Computed values

LDA run on Al2InO6Sc (R3) finished: ΔH_mix relative to InAlO3 (R32) and ScAlO3 (R32) = -0.319 meV atom⁻¹